First-principles data

formula; symmetry; system; method; remark; result
GaP; F-43m, #216; Al_Ga at the (111) intrinsic stacking fault, charge 0; r²SCAN (VASP); not checked against measurements; "ΔE_seg (site adjacent to the fault plane, nearest position, negative = segregation favored) -0.009 eV; change in the fault energy per 1% of sites (of the Ga sites, estimated for a dilute random solution) -0.3 mJ/m²"
reaction Pt(CH3)2(CO)2(g) + SiH3N(CH3)2(g) → PtSi(s) + CH3NCH2(g) + 2 CO(g) + 2 H2(g) + 2 CH3(g); -; -; ωB97M(2) with measured sublimation enthalpies and rev-vdW-DF2's formation energy of the solid; the same calculation in ωB97M-V missed its lab check; heat of reaction at 298 K (ΔH) 3.27 eV
Cu substituted at the W position in non-crystalline W39Si23N38; -; mean over sites; DFT (r2SCAN); "not checked against measurements; a learned potential made the glass"; substitution energy relative to bulk Cu and bulk W 0.42 eV
HfN; Fm-3m, #225; vacancy-mediated migration of Pt, on N's site, paired with a vacancy of N; RPBE on r²SCAN geometries; not checked against measurements; impurity–vacancy binding energy (positive if attractive) 0.05 eV
oxygen interstitial (O_i) in amorphous Ga-Zn oxide with Ga:Zn = 1:1; -; at a site where it rests at charge 0 as a peroxide ion, with O bonded to Zn at 1.96 Å, Zn at 1.98 Å, and O bonded to Ga at 1.91 Å, Zn at 2.17 Å; HSE06 (relaxed in HSE06); "a learned potential made the glass; not checked against measurements, and a related check on crystals missed; the RPA puts such levels lower in energy; one site in one model"; (0/-2) CTL below the CBM 1.31 eV
N on O's site in amorphous In-Zn oxide (In:Zn = 5:1); -; at an O site originally bonded to In at 2.09 Å, In at 2.14 Å, In at 2.19 Å, Fermi level at the conduction band minimum, against ½N2 and ½O2; DD-PBE0; "a learned potential made the glass; not checked against measurements, and a related check on crystals missed; a single hole may be bound too weakly; one site in one model"; E_f (q = 0) 4.78 eV
H* + Ti(C2H5)Cl3* → C2H6* + TiCl3* on Al-terminated Al3Ti(110); -; -; r²SCAN+rVV10//rev-vdW-DF2; the same calculation in rev-vdW-DF2 missed its lab check; barrier height from the separately adsorbed reactants 0.85 eV
ZrCl4 adsorbed on the clean anatase TiO2(101) surface; -; coverage 0.86 per nm², intact; r²SCAN+rVV10; -; "closest bonding distance of adsorbate Zr to surface O 2.09 angstrom; closest bonding distance of adsorbate Cl to surface Ti 2.48 angstrom; largest change in Zr–Cl bond distance upon adsorption 0.268 angstrom"
gas-phase reaction e + WO2Br2 → WO2Br + Br⁺ + 2e; -; -; r²SCAN-D4//ωB97X-D3(BJ); not checked against measurements; thermochemical onset at 0 K 15.92 eV
β-Si3N4(0001) with mixed NH2 (6.0 per nm²) and NH (6.0 per nm²) termination; -; "reaction N-Zr(NMe2)3* + NH3 → N-Zr(NH2)(NMe2)2* + HNMe2 (co-reactant's ligand exchange; following N-H* + Zr(NMe2)4 → N-Zr(NMe2)3* + HNMe2; the grafted Zr is bonded to one NH and one NH2 of the surface), 1.50 nm² cell"; r²SCAN+rVV10; the saddle covers only part of the step; "zero-point vibrational contribution to the activation energy out of the adsorbed precursor state -0.10 eV; ZPE correction to the apparent activation barrier, measured from the separated reactants 0.00 eV"
bare Mo(110); -; "surface Mo atom (bonded to 10 Mo, and to Cl and Hf of the adsorbate; 0.1 Å above the adsorbate-free surface's top heavy atom; one of 4 alike) beside intact adsorbed HfCl4, coverage 0.89 per nm²"; RPBE ΔSCF on r²SCAN+rVV10 geometries; its lab check passed, but had no case like this; "BE(Mo 3d5/2) relative to the Fermi edge with single-line experimental calibration 227.76 eV; Mo 3d5/2 BE shift from the substrate signal -0.14 eV"
Cu2O(100) with 5.6 bridging OH per nm² (a model of copper's native oxide); -; "reaction HfCp2Me2 → Hf(C5H5)2Me* + Me* (with one of the surface's OH pulled off it and onto the Hf in the product's settled form, so that the unit has no bond to the surface; HfCp2Me2 = bis(cyclopentadienyl)dimethylhafnium), 1.43 nm² cell"; optB88-vdW//r²SCAN+rVV10; "not checked against measurements; a product has no bond to the surface, and might desorb"; reaction energy to the adsorbed products relative to the separated reactants (annealed surface) -1.84 eV
La3N6V2; I4/mmm, #139; r2SCAN structure; LAK + Boltzmann transport with a constant mean free path; not checked against measurements; "Δρ⊥/ρ0 (orbital, averaged over three axes, Bλ = 100 T·nm) 1.1 %; Δρ⊥/ρ0 (orbital, averaged over three axes, Bλ = 1000 T·nm) 39 %; longitudinal orbital MR ratio [ρ(B) − ρ(0)]/ρ(0) at Bℓ = 100 T nm, three-axis mean 0.53 %; longitudinal orbital MR ratio [ρ(B) − ρ(0)]/ρ(0) at Bℓ = 1000 T nm, three-axis mean 10 %"
gas-phase reaction Ga(iPr-amd)3 → Ga(iPr-amd)2 + iPr-amd; -; iPr-amd: N,N'-diisopropylacetamidinato; ωB97M(2)//PBE0-D3(BJ); not checked against measurements; bond dissociation enthalpy at 298 K 368.6 kJ/mol
gas-phase reaction B(SMe)3 → B(SMe)2 + SMe; -; -; r²SCAN-D4//PBE0-D3(BJ); not checked against measurements; bond dissociation enthalpy at 298 K 387.3 kJ/mol
gaseous ZrF4(PMe3); -; name: tetrafluoro(trimethylphosphine)zirconium; ωB97X-D3(BJ); -; "net Hirshfeld charge on the Zr atom 0.83 e; Hirshfeld partial charge on each fluorine atom -0.29 e; Hirshfeld charge on the trimethylphosphine ligand 0.33 e"